Task: estimate the r2SCAN meta-GGA result for Al on Y's site next to a vacancy of O in cubic Y2O3 (Ia-3) (charge +2, C1 symmetry, local vibrational mode: the highest of 3) (remark: the structure may be metastable in r2SCAN).
Answer: vibration angle of the defect's Al atom from a ⟨110⟩ direction 18 °